DFT results

gaseous LaF2⁻, singlet, anion of: lanthanum difluoride / B2GP-PLYP-D3(BJ)//ωB97X-D3(BJ) (remark: the ion may have a lower form) / electronic energy of the triplet state with respect to the singlet state: 0.53 eV
gaseous RuF(CO)2⁺, singlet, cation of: dicarbonylfluororuthenium / ωB97M-V//ωB97X-D3(BJ) (remark: a ground state's spin is unsure) / electronic energy of the triplet state with respect to the singlet state: 0.05 eV
gaseous Ru(C4H6), name: (butadiene)ruthenium / PBE0-D3(BJ)//ωB97X-D3(BJ) / electronic energy of the triplet state with respect to the singlet state: 0.38 eV
gaseous HCS⁻, singlet, anion of: thioformyl radical / ωB97M-V//ωB97X-D3(BJ) / electronic energy of the triplet state with respect to the singlet state: 0.49 eV
gaseous MoCp2Br⁻, singlet, anion of: bromobis(cyclopentadienyl)molybdenum / r2SCAN-D4//ωB97X-D3(BJ) / electronic energy of the triplet state with respect to the singlet state: 0.35 eV
gaseous TaFCl2, name: dichlorofluorotantalum / r2SCAN-D4//ωB97X-D3(BJ) (remark: a ground state's spin is unsure) / electronic energy of the triplet state with respect to the singlet state: 0.06 eV
gaseous WO2H⁻, singlet, anion of: hydridodioxotungsten / ωB97M-V//ωB97X-D3(BJ) (remark: a ground state's spin is unsure; spin-contaminated) / electronic energy of the triplet state with respect to the singlet state: 0.00 eV
gaseous Nb(OH)4⁻, singlet, anion of: tetrahydroxoniobium / B2GP-PLYP-D3(BJ)//ωB97X-D3(BJ) / electronic energy of the triplet state with respect to the singlet state: 0.30 eV
gaseous Zr(NEtMe)2, name: bis(ethylmethylamido)zirconium / B2GP-PLYP-D3(BJ)//ωB97X-D3(BJ) (remark: a ground state's spin is unsure) / electronic energy of the triplet state with respect to the singlet state: 0.04 eV
gaseous HfF2(NH3), name: amminedifluorohafnium / ωB97M-V//ωB97X-D3(BJ) (remark: the spin-orbit correction may lower a closed shell slightly too much) / electronic energy of the triplet state with respect to the singlet state: 0.67 eV
gaseous TaCl3(NH2)⁻, singlet, anion of: amidotrichlorotantalum / B2GP-PLYP-D3(BJ)//ωB97X-D3(BJ) / electronic energy of the triplet state with respect to the singlet state: 0.18 eV
gaseous MoCl2Br3⁺, singlet, cation of: tribromodichloromolybdenum / B2GP-PLYP-D3(BJ)//ωB97X-D3(BJ) (remark: a ground state's spin is unsure) / electronic energy of the triplet state with respect to the singlet state: 0.74 eV
gaseous HfCl2Br⁻, singlet, anion of: bromodichlorohafnium / r2SCAN-D4//ωB97X-D3(BJ) / electronic energy of the triplet state with respect to the singlet state: 0.21 eV
gaseous IrO2F2⁺, singlet, cation of: difluorodioxoiridium / r2SCAN-D4//ωB97X-D3(BJ) / electronic energy of the triplet state with respect to the singlet state: 0.29 eV
gaseous HfCpH, name: (cyclopentadienyl)hydridohafnium / PBE0-D3(BJ)//ωB97X-D3(BJ) (remark: a ground state's spin is unsure; a structure keeps a stray imaginary mode) / electronic energy of the triplet state with respect to the singlet state: 0.00 eV
gaseous Ir(OAc)2⁻, singlet, anion of: bis(acetato)iridium / PBE0-D3(BJ)//ωB97X-D3(BJ) / electronic energy of the triplet state with respect to the singlet state: 0.18 eV
gaseous TaMe3, name: trimethyltantalum / PBE0-D3(BJ)//ωB97X-D3(BJ) (remark: a ground state's spin is unsure) / electronic energy of the triplet state with respect to the singlet state: -0.01 eV
gaseous Ni(N2), name: (dinitrogen)nickel / ωB97M-V//ωB97X-D3(BJ) / electronic energy of the triplet state with respect to the singlet state: 0.25 eV
gaseous Ta(O)H2⁺, singlet, cation of: dihydridooxotantalum / PBE0-D3(BJ)//ωB97X-D3(BJ) / electronic energy of the triplet state with respect to the singlet state: 0.19 eV
gaseous ZrCp2Me⁻, singlet, anion of: bis(cyclopentadienyl)(methyl)zirconium / PBE0-D3(BJ)//ωB97X-D3(BJ) (remark: a ground state's spin is unsure) / electronic energy of the triplet state with respect to the singlet state: -0.09 eV
gaseous ZrCl3⁻, singlet, anion of: zirconium trichloride / PBE0-D3(BJ)//ωB97X-D3(BJ) (remark: a ground state's spin is unsure) / electronic energy of the triplet state with respect to the singlet state: -0.02 eV
gaseous TaCl2(OEt), name: dichloro(ethoxo)tantalum / B2GP-PLYP-D3(BJ)//ωB97X-D3(BJ) / electronic energy of the triplet state with respect to the singlet state: 0.13 eV
gaseous MoBr2(CO)3, name: dibromotricarbonylmolybdenum / r2SCAN-D4//ωB97X-D3(BJ) (remark: a ground state's spin is unsure) / electronic energy of the triplet state with respect to the singlet state: 0.13 eV
gaseous Mo(allyl)3⁺, singlet, cation of: tris(allyl)molybdenum / ωB97M-V//ωB97X-D3(BJ) (remark: a ground state's spin is unsure) / electronic energy of the triplet state with respect to the singlet state: 0.00 eV